DFT results

With HSE, we obtain for Ca2Pt2In(100) [C2/c] (19.3-Å-thick slab) a computed energy gap of 0.00 eV.